DFT-r2SCAN gives an In atom (bonded to 6 O; 2.60 Å from the defect) at interstitial H (charge +1; as a hydroxyl; nearest metals In at 2.5 Å, In at 2.6 Å, In at 2.6 Å, In at 2.7 Å and Ga at 2.8 Å) in In-Ga-Zn oxide (amorphous, 4:1:1 metal atomic ratio) (remark: such values missed their lab check, which had only other elements; a learned potential made the glass) a ¹¹⁵In NQCC (C_Q) of -70 MHz and a quadrupole asymmetry parameter η of 0.47.
LAK on r2SCAN geometries gives an In atom (bonded to 6 O at 2.11 to 2.32 Å) in amorphous In2O3 (defect-free, quenched sample 7) (remark: such values missed their lab check, which had only other elements; a learned potential made the glass; the sign means little, as η is near 1) a ¹¹⁵In NQCC (C_Q) of -193 MHz.
HSE06 on r2SCAN geometries gives an In atom (bonded to 5 O; 3.16 Å from the defect) at an O vacancy (charge +2; the missing O was bonded to 3 In; nearest metals In at 2.4 Å, In at 2.5 Å, In at 3.0 Å, Zn at 3.1 Å and In at 3.2 Å) in amorphous In-Ga-Zn oxide (In:Ga:Zn = 3:1:1) (remark: such values missed their lab check, which had only other elements; a learned potential made the glass) a ¹¹⁵In NQCC (C_Q) of -172 MHz.
HSE06 on r2SCAN geometries predicts that an In atom (bonded to 6 O; 3.26 Å from the defect) at interstitial H (charge -1; as a hydroxyl; nearest metals Zn at 2.5 Å, In at 2.6 Å, In at 2.9 Å, In at 2.9 Å and In at 3.0 Å) in amorphous In-Zn oxide (In:Zn = 5:1) (remark: such values missed their lab check, which had only other elements; a learned potential made the glass; it may ionize in a larger cell; metals trap two of the electrons, and in HSE06 such forms are almost never as stable as charge +1) has a ¹¹⁵In NQCC (C_Q) of -307 MHz.
HSE06 on r2SCAN geometries gives an In atom (neighbours O at 2.08, 2.14, 2.20, 2.28 and 2.30 Å; H at 1.91 Å; nearest metal Zn at 2.99 Å; 1.91 Å from the defect) at interstitial H (charge -1; as H on metal; nearest metals In at 1.9 Å, In at 2.0 Å, Zn at 2.9 Å, In at 3.1 Å and In at 3.1 Å) in amorphous In-Zn mixed oxide with a molar In-to-Zn ratio of 2:1 (remark: such values missed their lab check, which had only other elements; a learned potential made the glass; usually not the lowest form at this charge) a ¹¹⁵In NQCC (C_Q) of 230 MHz and a quadrupole asymmetry parameter η of 0.62.
LAK on r2SCAN geometries gives an In atom (bonded to 5 O; 3.41 Å from the defect) at interstitial H (charge -1; as a hydroxyl; nearest metals Ga at 2.3 Å, Ga at 2.6 Å, Zn at 2.6 Å, Ga at 2.7 Å and In at 2.9 Å) in In-Ga-Zn oxide (amorphous, 3:2:1 metal atomic ratio) (remark: such values missed their lab check, which had only other elements; a learned potential made the glass; it may ionize in a larger cell; metals trap two of the electrons, and in HSE06 such forms are almost never as stable as charge +1) a ¹¹⁵In NQCC (C_Q) of 203 MHz.
LAK on r2SCAN geometries gives an In atom (bonded to 4 O and 1 H; to 6 O without the defect; 1.82 Å from the defect) at an O vacancy with one H 3.4 Å away (charge -1; as H on metal; the missing O was bonded to 3 In and 1 Zn; the metals nearest to the vacant site are Ga at 1.6 Å, In at 1.7 Å, In at 2.4 Å, Zn at 3.0 Å and In at 3.6 Å) in In-Ga-Zn oxide (amorphous, 2:1:1 metal atomic ratio) (remark: such values missed their lab check, which had only other elements; a learned potential made the glass; metals trap two of the electrons, and in HSE06 such forms are almost never as stable as charge +1) a ¹¹⁵In NQCC (C_Q) of -136 MHz.
LAK on r2SCAN geometries gives an In atom (bonded to 6 O; 3.41 Å from the defect) at an O vacancy holding two H (charge 0; as two H on metals; the missing O was bonded to 2 In and 1 Ga; nearest metals Ga at 1.9 Å, In at 2.0 Å, In at 2.1 Å, In at 3.4 Å and In at 3.8 Å) in amorphous In-Ga mixed oxide with a molar In-to-Ga ratio of 2:1 (remark: such values missed their lab check, which had only other elements; a learned potential made the glass; the structure isn't a minimum in HSE06; includes a lasting rearrangement of the glass) a ¹¹⁵In NQCC (C_Q) of 320 MHz.